Computed values

| Formula | Case | Method | Remark | Infrared intensity I$_{⊥}$ (per cell, field perpendicular to the surface plane) [km/mol] |
|---|---|---|---|---|
| Ge(100)-(2×1) with coadsorbed SH and H (one pair per dimer, all SH along one edge of the dimer row) | band of the bend of SH bonded to Ge (one mode per cell) at the reacting site after the step S-H* + MoO2Cl2 → S-MoO2Cl* + HCl, 1.3 nm² per periodic cell | rev-vdW-DF2 | not checked against measurements; the product may have lower forms | 0.8 |
| hydroxylated alpha-Al$_{2}$O$_{3}$ (0001) carrying 15.3 × 10¹⁴ bridging OH/cm² | band of the rock of CH3 bonded to Si (the highest in wavenumber of 3 such; one mode per cell) at the reacting site after the step O-H* + O-SiMe2(NMe2)* → (O)2SiMe2* + HNMe2 (earlier: SiMe2(NMe2)2 binds at O-H and loses NMe2 as HNMe2), 1.4 nm² per periodic cell | r²SCAN+rVV10 | not checked against measurements; the product may have lower forms | 0.0 |
| H-terminated Si(100)-(2×1) (one H per dimer atom) | band of the N-C stretch of CH2 bonded to C and N (mixed with the C-C stretch of CH3 bonded to C; the lower in wavenumber of 2 such; one mode per cell) at the reacting site after the step Si-H* + Hf(NEtMe)4 → Si-Hf(NEtMe)3* + HNEtMe, 1.2 nm² per periodic cell | rev-vdW-DF2 | not checked against measurements; the product may have lower forms | 0.0 |
| α-cristobalite SiO$_{2}$(101) surface with 4.9 single silanol groups per nm² | band of the wag of CH2 bonded to two C (mixed with the twist of CH2 bonded to C and N; rock of CH2 bonded to C and N; the lower in wavenumber of 2 such; one mode per cell) at the reacting site after the step O-H* + SiMe3(NC4H8) → O-SiMe2(NC4H8)* + CH4, 1.6 nm² per periodic cell | PBEsol | not checked against measurements; the product may have lower forms | 11 |